Cd2TeSe (space group P-4m2), Li on Cd's site, in the growth that favours it most; r2SCAN+rVV10 with HSE06 band edges; formation energy with Fermi level at valence band top (charge +1) 1.75 eV; formation energy with Fermi level at valence band top (charge 0) 1.08 eV; formation energy with Fermi level at valence band top (charge -1) 1.14 eV
stephanite (Ag₅SbS₄), Sb on the S site, 4a (0, 0.48, 0.97), allowed μi giving the lowest defect ΔHf; r2SCAN with HSE06 band edges; formation energy with Fermi level at valence band top (charge +1) 1.57 eV; formation energy with Fermi level at valence band top (charge 0) 1.76 eV; formation energy with Fermi level at valence band top (charge -1) 2.16 eV